First-principles data

crystal  space group  system  theory  remark  surface energy [J/m²]
tetragonal Ag1 Al1 Cu1 (100)  I4mm  4.7 Å film  MACE-MPA-0 (machine-learned potential)  -  1.2
monoclinic Hf1 Si2 Ti1 (110)  P2₁/m  6.0 Å film  r2SCAN  doubtful: it includes the strain energy of another functional's geometry  2.2
orthorhombic N3 Nb1 Ti1 Zr1 (010)  Imm2  4.4 Å film  SevenNet-0 (machine-learned potential)  -  1.2
orthorhombic N1 Ti1 Zr1 (010)  Cmmm  3.8 Å film  LDA  doubtful: it includes the strain energy of another functional's geometry  2.7
AlN  F-43m  (110) surface, 4.6 Å film  PBE+D3  -  2.8
trigonal Al3 As2 Sb1 (112̄0)  P3m1  8.3 Å film  PBE  doubtful: it includes the strain energy of another functional's geometry  0.6
tetragonal Ge1 Mo1 Si1 (100)  I4mm  11.4 Å film  PW91  doubtful: it includes the strain energy of another functional's geometry  2.2
CsCl-type RuSi  Pm-3m  (110) surface, 12.3 Å film  LDA  -  2.0